Computed values

Formula; Space group; Method; Distance to the next valence band [eV]
triclinic C₁₄H₁₄N₂O₄Zn; #2; r2SCAN+rVV10; 0.00